First-principles data

[DFT (PBEsol)] NbTaV2Si4 (space group Pmmm), at 8 GPa: longest distance from V to its first shell of neighbours = 2.916 Å, change in volume = -4.047 %
[DFT (PBEsol)] Pt2CoNiSi4 (space group Pm), on the lattice of Pt2PdNiSi4: mean distance to the nearest neighbour = 2.348 Å, mean distance from the Co site to its 10 nearest neighbours = 2.566 Å
[DFT (PBEsol)] SiGe (space group Imm2): shear modulus (Hill average) = 53.97 GPa, Young's modulus (Hill average) = 131.7 GPa
[SevenNet-0 (machine-learned potential)] orthorhombic ordered Ta₀.₅Nb₀.₅O₂ (space group Cmmm) (remark: without LO-TO splitting): top optical phonon = 601 cm⁻¹
[MACE-MPA-0 (machine-learned potential)] monoclinic Mn-Fe-Ni compound MnFe₄Ni₅ (space group P2/m): volume = 11.5 Å³ per atom
[DFT-LDA] monoclinic Ti-Ru-Cu compound Ti₂RuCu (space group P2₁/m) (remark: without LO-TO splitting): top optical phonon = 308 cm⁻¹
[DFT (PBEsol)] monoclinic lanthanum yttrium oxide (La₄Y₂O₉) (space group C2/m), external pressure of 5 GPa: lattice constant a = 13.30 Å, lattice constant b = 3.796 Å, lattice constant c = 8.766 Å, density = 6.724 g/cm³, mean distance to the nearest neighbour = 2.297 Å, shortest distance from La to its first shell of neighbours = 2.307 Å
[DFT (PBE)] orthorhombic ordered NiSi₀.₅Ge₀.₅ (space group Pmc2₁), -2.25% axial strain along [010] at fixed cross-section: density of states within about 0.2 eV of the Fermi level = 0.282 states/eV per atom, energy relative to the unstrained cell = 4.225 meV/atom, uniaxial stress, positive in tension = -4.498 GPa
[LDA+SOC] TiTaRu2 (space group Fm-3m), at 3 GPa (remark: doubtful): density of states within about 0.2 eV of the Fermi level = 0.866 states/eV per atom
[DFT (PBE)] hexagonal H1 I1 V1 (space group P6₃/mmc), external pressure of 2 GPa: change in volume = -4.922 %
[mBJ] rhombohedral ordered CdS₀.₅Se₀.₅ (space group R3m): calculated band gap = 2.12 eV
[TPSS] cubic ordered Mg₀.₇₅Zn₀.₂₅Te (space group P4̄3m), biaxially strained by +2% in the (111) plane, cell otherwise fixed: hole mass (harmonic mean over directions) = 0.372 m_e, energy relative to the unstrained cell = 5.233 meV/atom, mean in-plane stress, positive in tension = 1.610 GPa